First-principles data

At the rev-vdW-DF2 level, the reaction MoHCp2* → MoCp2* + H* on Mo(110) shows a TS Mo···H distance (bond cleavage) of 2.58 Å, a ν_imag of the transition state (magnitude, slab frozen) of 256 1/cm, a net adsorbate charge at the transition state from Bader analysis of -1.45 e and a zero-point vibrational energy correction to the forward reaction barrier of -0.05 eV.
At the rev-vdW-DF2 level, the surface reaction MoH2(ads) + H(ads) → MoH(ads) + H2(ads) on Mo/N-terminated β-Mo2N(001) shows a TS Mo···H distance (bond cleavage) of 2.38 Å, a dTS(H–H) of the forming bond of 1.10 Å, a ν_imag of the transition state (magnitude, slab frozen) of 662 1/cm, a net adsorbate charge at the transition state from Bader analysis of -0.47 e and a zero-point vibrational energy correction to the forward reaction barrier of -0.03 eV.